DFT results

RuCo2AlC (P4/mmm) / PET-OMat-S (machine-learned potential) / elastic constant C44: 110.6 GPa / Poisson's ratio (Hill average): 0.264
γ-Ni31Si12, neutral Ni vacancy (V_Ni) (site 8 of 8), 43-atom cell, Si-rich / PET-OMat-S (machine-learned potential) / defect formation energy: 0.41 eV